{"compound": "ScZrN2", "space_group": "P4/mmm", "method": "anisotropic Eliashberg theory in r2SCAN", "superconducting transition temperature from anisotropic Eliashberg theory in r2SCAN, including any correction for spin-orbit coupling [K]": 2.2}
{"compound": "FeCaF5", "space_group": "P2_1/c", "method": "r2SCAN+U", "density [g/cm³]": 3.19, "decomposition energy ΔEd (compound minus competing phases) [meV per atom]": 15, "experiment": "density = 3.22 g/cm³"}
{"compound": "ZnB4O7", "space_group": "Cmcm", "method": "r²SCAN", "magnetic moment per atom [μB per atom]": 0.00}
{"compound": "AlMoSi", "space_group": "P3_212", "method": "r²SCAN", "density [g/cm³]": 5.90, "decomposition energy ΔEd (compound minus competing phases) [meV per atom]": 17, "crystal binding energy relative to isolated atoms [eV/atom]": 5.03, "total DOS at the Fermi energy [per eV per atom]": 0.54}
{"compound": "Mg5P3O12F", "space_group": "P6_3/m", "method": "HSE06", "theoretical direct band gap [eV]": 7.35}
{"compound": "ZnNi3Y4", "space_group": "Pmm2", "method": "r2SCAN, Reuss's bound at 300 K", "r2SCAN-calculated K_Reuss at 300 K [GPa]": 70.8}
{"compound": "YB", "space_group": "R-3m", "method": "r²SCAN", "r2SCAN resistivity of a square wire of width 8 nm at 300 K, including any spin-orbit correction [uOhm cm]": 47.0, "electron transport relaxation time τtr at 300 K (Drude model, r2SCAN, incl. any SOC correction) [fs]": 6.6, "electron-phonon resistivity at 77 K in the Ziman approximation [uOhm cm]": 5.55, "unscreened plasma frequency (r2SCAN, spin-orbit corrected where applicable) [eV]": 4.16, "temperature coefficient of the phonon-limited resistivity at 300 K (r2SCAN, with any spin-orbit correction) [% per K]": 0.399, "ρ_max/ρ_min over directions (r2SCAN, SOC-corrected where applicable)": 1.53}
{"compound": "YScO3 (yttrium scandate)", "space_group": "Pnma", "method": "HSE06", "lattice thermal conductivity κa at 300 K (Boltzmann transport, HSE06 hybrid functional) [W/(m K)]": 3.54, "lattice thermal conductivity κb at 300 K from HSE06 BTE calculations [W/(m K)]": 3.19, "κL along c at 300 K (HSE06, phonon BTE) [W/(m K)]": 3.04, "Λ at κ_cum/κL = 0.5 (HSE06 phonon BTE, 300 K) [nm]": 22.5, "mean lattice contribution to the thermal conductivity at 300 K with all elements monoisotopic (Boltzmann equation, HSE06) [W/(m K)]": 3.26, "HSE06-BTE ratio of four-phonon to total scattering for heat-conducting modes at T = 300 K [%]": 16.7, "experiment": "YScO3 (cubic sesquioxide, Ia-3): thermal conductivity = 4.1 W/(m K) (single crystal, undoped)"}
{"compound": "Y3GeS2", "space_group": "P-3m1", "method": "r²SCAN", "atomic volume [Å³ per atom]": 22.9}
{"compound": "spinel MgRh2O4", "space_group": "Fd-3m", "method": "r2SCAN+U", "G-modulus [GPa]": 58, "modulus of elasticity in tension [GPa]": 157}
{"compound": "cinnabar-type mercury selenide", "method": "phonons at Γ and the response to a field (r2SCAN+rVV10)", "εs (AMSET input)": 23.1, "effective phonon energy for polar optical scattering [meV]": 12}
{"compound": "GaAuBa(110) surface", "space_group": "P2_13", "method": "r²SCAN", "E_surf [J m⁻²]": 0.73}
{"compound": "Y5Ge2Te2", "space_group": "Cmce", "method": "r2SCAN, with independent particles", "film extinction coefficient at 365 nm": 1.69, "Re(ñ) of the film at 365 nm": 2.57}
{"compound": "Pd2Mg", "space_group": "Cmcm", "method": "r2SCAN+rVV10", "density [g/cm³]": 8.61, "decomposition energy ΔEd (compound minus competing phases) [meV per atom]": 36, "crystal binding energy relative to isolated atoms [eV/atom]": 4.10, "total DOS at the Fermi energy [per eV per atom]": 0.33}
{"compound": "AuCu3-type Ga3Sc(221) surface", "method": "r²SCAN", "vacuum work function [eV]": 4.03}
{"compound": "BeSiSb2", "space_group": "I-42d", "method": "Boltzmann equation in r2SCAN", "wave-like tunneling fraction of the lattice thermal conductivity at 300 K from the Boltzmann transport equation with r2SCAN [%]": 0.17, "max/min LTC anisotropy at 300 K (DFT-r2SCAN + BTE)": 1.07, "minimum principal component of κph(300 K) from the BTE at the r²SCAN level [W/(m K)]": 76.99, "mean phonon Γ/ω (r2SCAN, 300 K) [%]": 0.2, "average κL at 300 K (BTE, r2SCAN) [W/(m K)]": 80.57}
{"compound": "Li2Y4InGe4", "space_group": "C2/m", "method": "r²SCAN", "magnetic moment per atom [μB per atom]": 0.00}
{"compound": "Sr3CaO4", "space_group": "Pm-3m", "method": "r²SCAN", "atomic volume [Å³ per atom]": 16.4}
{"compound": "BeHgSe2", "space_group": "I-42d", "system": "temperature: 600, bands: hse06, carriers: holes, doping: 19", "method": "AMSET without the carriers' screening of phonons (r2SCAN's bands fitted to HSE06's, without spin-orbit coupling)", "thermoelectric power from AMSET for 10¹⁹ holes/cm³ at 600 K [uV/K]": 459, "AMSET power factor S²σ at optimal hole doping at 600 K [μW/(cm K²)]": 12.2, "maximum p-type power factor along the best axis at 600 K from AMSET [μW/(cm K²)]": 12.6, "p-type power factor anisotropy at 600 K (AMSET, best-axis peak over worst-axis value at the same doping)": 1.1, "peak p-type ZT at 600 K with an assumed lattice thermal conductivity": 0.48}
{"compound": "Bi2Se", "space_group": "P-3m1", "method": "r2SCAN+D4", "enthalpy of formation [eV/atom]": -0.24}
{"compound": "orthorhombic CaHfO3", "space_group": "Pnma", "method": "r2SCAN, quasi-harmonic to first order", "direction-averaged linear expansion coefficient αL(300 K) computed with the r2SCAN functional [ppm/°C]": 7.9, "mean αL (r²SCAN, 300–1000 K) [ppm/°C]": 9.1, "average Grüneisen parameter at 300 K (r2SCAN)": 1.51, "(∂P/∂T)_V at 300 K (r2SCAN) [MPa/K]": 3.92, "αa (300 K, r2SCAN) [ppm/°C]": 2.3, "r2SCAN lattice thermal expansion coefficient (1/b)(db/dT) at 300 K [ppm/°C]": 9.1, "experiment": "linear thermal expansion coefficient = 7 10⁻⁶/K (283 to 1573 K), linear thermal expansion coefficient = 7.28 10⁻⁶/K (298 to 1273 K)"}
{"compound": "Bi6In2Sr5", "space_group": "Pbam", "method": "r²SCAN", "enthalpy of formation [eV/atom]": -0.86}
{"compound": "Pt3OsSc4", "space_group": "P4/mmm", "method": "r²SCAN", "atomic volume [Å³ per atom]": 17.3}
{"compound": "BiCuTe2", "space_group": "Pnma", "system": "temperature: 600, carriers: electrons, doping: 19", "method": "r²SCAN", "AMSET n-type PF_best/PF_worst at 600 K and the optimal doping for the best axis": 7.8, "peak dimensionless figure of merit for electron carriers at 600 K with an assumed phonon thermal conductivity κph": 0.78, "electron deformation potential [eV]": 1.5, "high-frequency dielectric constant ε∞ used in the AMSET calculation": 19.5}